Relaxed structures from a DFT study of the reaction O-InMe2* → O-In(CH2)* + CH4 (hydrogen transfer between ligands; following O-H* + InMe3 → O-InMe2* + CH4; the grafted In is bonded to one O and one OH of the surface) on α-cristobalite SiO2(101) with 4.9 single silanols per nm²

They can include metastable forms and reference structures, such as a clean host or a free molecule. Learned potentials proposed many of the starting structures, and made any amorphous part.

A slab (CH17InO64Si32), relaxed in r2SCAN+rVV10 with the first 40 atoms held:
115
Lattice="12.8567 0 0 -2.0524 12.6918 0 0 0 25" pbc="T T F"
H 7.08 2.814 6
H 3.353 5.987 6
H -0.375 9.16 6
H 8.755 12.333 6
H 1.73 0.184 6.474
H 10.859 3.357 6.474
H 7.132 6.53 6.474
H 3.405 9.703 6.474
O 5.86 1.102 7.332
O 2.133 4.275 7.332
O 11.262 7.448 7.332
O 7.535 10.621 7.332
Si 6.589 2.542 7.355
Si 2.862 5.715 7.355
Si -0.866 8.888 7.355
Si 8.264 12.061 7.355
Si 2.254 0.294 7.843
O 9.266 0.518 7.774
Si 11.383 3.467 7.843
O 5.539 3.691 7.774
Si 7.656 6.64 7.843
O 1.812 6.864 7.774
Si 3.929 9.813 7.843
O 10.942 10.037 7.774
O 0 2.816 7.898
O 9.129 5.989 7.898
O 5.402 9.162 7.898
O 1.675 12.335 7.898
Si 5.232 0.017 8.345
O 2.383 1.84 8.29
Si 1.505 3.19 8.345
O 11.512 5.013 8.29
Si 10.634 6.363 8.345
O 7.785 8.186 8.29
Si 6.907 9.536 8.345
O 4.058 11.358 8.29
O 7.806 2.577 8.414
O 4.078 5.75 8.414
O 0.351 8.923 8.414
O 9.48 12.096 8.414
Si 9.108 1.722 8.848
Si 1.635 8.055 8.834
O 10.409 2.675 8.865
Si 5.377 4.9 8.869
O 6.687 5.844 8.859
O 2.946 9.007 8.868
Si 10.787 11.237 8.859
O -0.776 12.203 8.86
O 5.25 0.617 9.849
O 1.545 3.845 9.816
O 10.652 7.017 9.818
O 6.944 10.156 9.836
O 1.295 7.363 10.25
O 8.927 1.158 10.354
O 5.197 4.424 10.407
O 10.669 10.666 10.368
O 0.114 2.149 11.196
Si 0.87 3.578 11.248
O 5.479 8.489 11.243
Si 4.595 0.387 11.305
O 9.214 5.368 11.253
Si 10.002 6.783 11.27
Si 6.284 9.882 11.282
O 1.728 11.689 11.333
O 3.631 1.634 11.65
O -0.183 4.75 11.593
O 8.993 7.991 11.621
O 5.268 11.116 11.601
Si 1.893 7.559 11.728
O 3.366 6.922 11.78
Si 9.427 1.397 11.874
Si -1.725 10.882 11.912
Si 5.635 4.649 11.96
O 2.057 9.135 12
O 10.897 0.799 12.131
O 7.113 4.038 12.189
O -0.273 10.265 12.248
O 9.471 2.955 12.269
O -1.628 12.456 12.271
O 5.777 0.376 12.43
Si 12.455 1.141 12.359
O 2.02 3.6 12.384
Si 8.673 4.356 12.402
O 11.181 6.785 12.377
Si 4.762 7.529 12.362
O 7.429 9.919 12.427
Si 1.323 10.525 12.408
O 5.692 6.187 12.462
Si -0.388 5.882 12.736
Si 5.09 12.272 12.702
O 8.399 0.572 12.828
Si 3.356 2.777 12.765
O 0.918 6.84 12.807
Si 8.794 9.106 12.786
O 10.023 10.152 12.831
O 4.607 3.785 12.871
O 4.547 8.355 13.707
O -0.179 1.859 13.809
O 8.914 5.027 13.865
O 1.896 10.868 13.862
H 0.724 1.815 14.155
O 2.981 2.085 14.195
H 9.831 5.086 14.168
O -0.74 5.164 14.155
O 8.68 8.427 14.248
O 4.934 11.531 14.196
H -0.434 4.257 14.272
H 8.394 7.509 14.296
H 3.532 1.361 14.505
H 5.785 11.37 14.621
In 3.449 9.789 14.678
C 3.535 9.616 16.803
H 4.281 8.872 17.07
H 2.561 9.31 17.18
H 3.797 10.579 17.237

A slab (CH17InO64Si32), relaxed in r2SCAN+rVV10 with the first 40 atoms held:
115
Lattice="12.8567 0 0 -2.0524 12.6918 0 0 0 25" pbc="T T F"
H 7.08 2.814 6
H 3.353 5.987 6
H -0.375 9.16 6
H 8.755 12.333 6
H 1.73 0.184 6.474
H 10.859 3.357 6.474
H 7.132 6.53 6.474
H 3.405 9.703 6.474
O 5.86 1.102 7.332
O 2.133 4.275 7.332
O 11.262 7.448 7.332
O 7.535 10.621 7.332
Si 6.589 2.542 7.355
Si 2.862 5.715 7.355
Si -0.866 8.888 7.355
Si 8.264 12.061 7.355
Si 2.254 0.294 7.843
O 9.266 0.518 7.774
Si 11.383 3.467 7.843
O 5.539 3.691 7.774
Si 7.656 6.64 7.843
O 1.812 6.864 7.774
Si 3.929 9.813 7.843
O 10.942 10.037 7.774
O 0 2.816 7.898
O 9.129 5.989 7.898
O 5.402 9.162 7.898
O 1.675 12.335 7.898
Si 5.232 0.017 8.345
O 2.383 1.84 8.29
Si 1.505 3.19 8.345
O 11.512 5.013 8.29
Si 10.634 6.363 8.345
O 7.785 8.186 8.29
Si 6.907 9.536 8.345
O 4.058 11.358 8.29
O 7.806 2.577 8.414
O 4.078 5.75 8.414
O 0.351 8.923 8.414
O 9.48 12.096 8.414
Si 9.108 1.722 8.848
Si 1.635 8.055 8.834
O 10.41 2.675 8.866
Si 5.377 4.9 8.869
O 6.687 5.844 8.86
O 2.946 9.007 8.868
Si 10.787 11.237 8.859
O -0.776 12.202 8.86
O 5.25 0.616 9.849
O 1.545 3.846 9.816
O 10.651 7.018 9.818
O 6.944 10.155 9.836
O 1.294 7.36 10.248
O 8.927 1.157 10.354
O 5.197 4.425 10.408
O 10.668 10.665 10.367
O 0.112 2.152 11.197
Si 0.87 3.581 11.248
O 5.477 8.491 11.244
Si 4.594 0.389 11.306
O 9.213 5.37 11.254
Si 10.002 6.785 11.27
Si 6.283 9.884 11.282
O 1.725 11.693 11.335
O 3.633 1.638 11.649
O -0.182 4.755 11.592
O 8.993 7.993 11.621
O 5.268 11.117 11.601
Si 1.892 7.56 11.726
O 3.365 6.923 11.781
Si 9.426 1.398 11.874
Si -1.725 10.883 11.911
Si 5.635 4.651 11.961
O 2.055 9.138 11.991
O 10.897 0.801 12.131
O 7.113 4.04 12.191
O -0.274 10.266 12.249
O 9.47 2.956 12.268
O -1.628 12.458 12.266
O 5.776 0.377 12.431
Si 12.454 1.142 12.359
O 2.019 3.601 12.385
Si 8.672 4.357 12.403
O 11.18 6.787 12.377
Si 4.76 7.53 12.364
O 7.427 9.92 12.428
Si 1.322 10.526 12.406
O 5.691 6.19 12.463
Si -0.388 5.885 12.736
Si 5.09 12.274 12.702
O 8.398 0.574 12.827
Si 3.357 2.78 12.765
O 0.916 6.845 12.808
Si 8.794 9.108 12.785
O 10.022 10.155 12.831
O 4.606 3.789 12.873
O 4.543 8.356 13.709
O -0.178 1.857 13.81
O 8.915 5.026 13.867
O 1.895 10.864 13.862
H 0.725 1.813 14.155
O 2.982 2.087 14.195
H 9.832 5.088 14.167
O -0.739 5.167 14.155
O 8.681 8.429 14.247
O 4.937 11.532 14.196
H -0.429 4.261 14.273
H 8.39 7.512 14.295
H 3.538 1.369 14.511
H 5.791 11.365 14.616
In 3.45 9.792 14.68
C 3.527 9.616 16.807
H 4.217 8.819 17.073
H 2.534 9.385 17.185
H 3.862 10.557 17.239

A slab (CH17InO64Si32), relaxed in r2SCAN+rVV10 with the first 40 atoms held:
115
Lattice="12.8567 0 0 -2.0524 12.6918 0 0 0 25" pbc="T T F"
H 7.08 2.814 6
H 3.353 5.987 6
H -0.375 9.16 6
H 8.755 12.333 6
H 1.73 0.184 6.474
H 10.859 3.357 6.474
H 7.132 6.53 6.474
H 3.405 9.703 6.474
O 5.86 1.102 7.332
O 2.133 4.275 7.332
O 11.262 7.448 7.332
O 7.535 10.621 7.332
Si 6.589 2.542 7.355
Si 2.862 5.715 7.355
Si -0.866 8.888 7.355
Si 8.264 12.061 7.355
Si 2.254 0.294 7.843
O 9.266 0.518 7.774
Si 11.383 3.467 7.843
O 5.539 3.691 7.774
Si 7.656 6.64 7.843
O 1.812 6.864 7.774
Si 3.929 9.813 7.843
O 10.942 10.037 7.774
O 0 2.816 7.898
O 9.129 5.989 7.898
O 5.402 9.162 7.898
O 1.675 12.335 7.898
Si 5.232 0.017 8.345
O 2.383 1.84 8.29
Si 1.505 3.19 8.345
O 11.512 5.013 8.29
Si 10.634 6.363 8.345
O 7.785 8.186 8.29
Si 6.907 9.536 8.345
O 4.058 11.358 8.29
O 7.806 2.577 8.414
O 4.078 5.75 8.414
O 0.351 8.923 8.414
O 9.48 12.096 8.414
Si 1.644 8.065 8.847
Si 9.107 1.72 8.852
O 10.409 2.675 8.864
Si 5.377 4.893 8.856
O 6.68 5.847 8.865
O 2.954 9.013 8.867
Si 10.783 11.238 8.853
O -0.774 12.197 8.862
O 5.263 0.651 9.824
O 1.547 3.839 9.82
O 10.657 7.008 9.821
O 6.916 10.145 9.843
O 1.388 7.481 10.33
O 8.927 1.155 10.358
O 5.183 4.337 10.363
O 10.608 10.669 10.352
O 0.117 2.146 11.21
O 9.21 5.344 11.234
O 1.795 11.642 11.247
Si 4.606 0.376 11.266
Si 0.885 3.57 11.259
Si 10.001 6.759 11.269
O 5.489 8.501 11.315
Si 6.301 9.904 11.315
O 3.578 1.573 11.607
O -0.148 4.757 11.605
O 8.99 7.964 11.623
O 5.288 11.122 11.664
Si 1.916 7.643 11.846
Si 9.438 1.377 11.88
Si 5.661 4.51 11.902
Si -1.743 10.87 11.88
O 3.383 6.982 11.966
O 10.905 0.759 12.115
O 7.144 3.914 12.113
O -0.276 10.242 12.105
O 9.534 2.939 12.267
O 5.747 6.064 12.349
O 2.08 9.197 12.264
O -1.619 12.437 12.261
O 5.787 0.419 12.374
Si 12.456 1.12 12.36
O 2.045 3.579 12.389
Si 8.684 4.309 12.37
O 11.172 6.756 12.382
Si 4.884 7.429 12.363
O 7.473 9.922 12.422
Si 1.273 10.609 12.399
Si 3.353 2.699 12.749
Si 5.074 12.3 12.745
O 8.399 0.588 12.848
O 4.631 3.685 12.841
Si -0.382 5.878 12.753
O 0.901 6.865 12.838
Si 8.814 9.082 12.791
O 10.057 10.114 12.834
O -0.187 1.825 13.815
O 8.858 5 13.834
O 4.953 8.187 13.802
O 1.602 11.239 13.841
H 0.71 1.77 14.174
O 3 1.97 14.163
H 9.757 5.034 14.187
O -0.731 5.156 14.167
O 8.691 8.392 14.244
O 4.752 11.642 14.218
H 3.371 1.092 14.306
H -0.413 4.256 14.297
H 8.466 7.457 14.282
H 4.721 7.729 14.614
H 5.423 11.571 14.906
In 2.912 10.317 15.087
H 4.862 9.436 16.504
C 3.976 10.019 16.795
H 3.391 9.436 17.513

A slab (CH17InO64Si32), relaxed in r2SCAN+rVV10 with the first 40 atoms held:
115
Lattice="12.8567 0 0 -2.0524 12.6918 0 0 0 25" pbc="T T F"
H 7.08 2.814 6
H 3.353 5.987 6
H -0.375 9.16 6
H 8.755 12.333 6
H 1.73 0.184 6.474
H 10.859 3.357 6.474
H 7.132 6.53 6.474
H 3.405 9.703 6.474
O 5.86 1.102 7.332
O 2.133 4.275 7.332
O 11.262 7.448 7.332
O 7.535 10.621 7.332
Si 6.589 2.542 7.355
Si 2.862 5.715 7.355
Si -0.866 8.888 7.355
Si 8.264 12.061 7.355
Si 2.254 0.294 7.843
O 9.266 0.518 7.774
Si 11.383 3.467 7.843
O 5.539 3.691 7.774
Si 7.656 6.64 7.843
O 1.812 6.864 7.774
Si 3.929 9.813 7.843
O 10.942 10.037 7.774
O 0 2.816 7.898
O 9.129 5.989 7.898
O 5.402 9.162 7.898
O 1.675 12.335 7.898
Si 5.232 0.017 8.345
O 2.383 1.84 8.29
Si 1.505 3.19 8.345
O 11.512 5.013 8.29
Si 10.634 6.363 8.345
O 7.785 8.186 8.29
Si 6.907 9.536 8.345
O 4.058 11.358 8.29
O 7.806 2.577 8.414
O 4.078 5.75 8.414
O 0.351 8.923 8.414
O 9.48 12.096 8.414
Si 9.107 1.721 8.849
O 10.407 2.677 8.863
Si 5.378 4.895 8.855
O 6.68 5.85 8.862
Si 1.649 8.066 8.857
O 2.954 9.02 8.862
Si 10.776 11.236 8.853
O -0.775 12.189 8.863
O 1.516 3.805 9.838
O 10.645 7.01 9.821
O 6.916 10.19 9.818
O 5.302 0.606 9.851
O 8.922 1.148 10.348
O 10.538 10.655 10.338
O 5.194 4.34 10.358
O 1.451 7.511 10.36
Si 4.52 0.421 11.243
O 9.141 5.377 11.226
O 5.411 8.55 11.219
Si 6.217 9.952 11.244
O 1.642 11.73 11.246
O -0.01 2.187 11.253
Si 0.832 3.575 11.28
Si 9.95 6.782 11.252
O 3.601 1.713 11.49
O -0.152 4.818 11.598
O 8.939 7.999 11.574
O 5.199 11.178 11.557
Si 9.352 1.396 11.889
Si 5.618 4.572 11.905
Si 1.885 7.76 11.904
Si 11.012 10.866 11.873
O -0.387 10.229 12.089
O 10.801 0.77 12.209
O 9.465 2.963 12.244
O 7.09 3.972 12.19
O 3.355 7.149 12.176
O -1.73 12.438 12.226
O 5.73 6.144 12.27
O 1.994 9.323 12.273
Si 12.365 1.128 12.39
O 1.965 3.538 12.433
Si 8.643 4.346 12.38
O 11.101 6.779 12.388
Si 4.903 7.525 12.379
O 7.361 9.97 12.385
Si 1.132 10.693 12.418
O 5.614 0.368 12.496
Si -0.417 5.939 12.739
Si 8.687 9.106 12.733
Si 4.99 12.263 12.73
O 8.231 0.653 12.8
Si 3.333 2.717 12.758
O 4.553 3.795 12.832
O 0.829 6.962 12.839
O 9.947 10.11 12.834
O 8.911 5.032 13.836
O 5.149 8.251 13.822
O 1.301 11.362 13.849
O -0.219 1.778 13.86
O 3.173 1.855 14.087
H 9.829 5.004 14.144
H 6.06 8.224 14.149
O 8.324 8.361 14.136
H 0.701 1.733 14.157
O -0.773 5.212 14.155
H 4.811 10.577 14.203
O 4.786 11.543 14.173
H -0.355 4.364 14.338
H 8.688 7.481 14.282
In 4.307 0.233 14.675
H 6.337 0.951 16.242
C 5.381 0.492 16.483
H 3.498 12.213 16.943
H 4.812 1.142 17.145
